## lone indium (In) atom on free-standing monolayer h-BN with an isolated B vacancy, lattice stretched 2% in both in-plane directions
r²SCAN+rVV10 results
remark: this method missed its lab check
energy relative to an adatom on the pristine sheet (at its deepest site): -5.63 eV
energy relative to an adatom on the pristine sheet (at the transition state for passing through): -4.92 eV

## Bi substituting for Ni in amorphous Ni50Zr50, site average
DFT-r2SCAN results
remark: this method missed its lab check; a learned potential made the glass; only 1 site gave a value; sites were chosen for an easy hop of the host's atom
activation energy of the vacancy hop relative to Ni's own (barrier difference less binding): -0.54 eV